Simulation summary

LiAgBi2O6 [R3] was studied in PBEsol (remark: doubtful: the cell and its end members may not have kept one structure), where its enthalpy of mixing ΔH_mix from the R-3 end members AgBiO3 and LiBiO3 equals 7.867 meV/atom.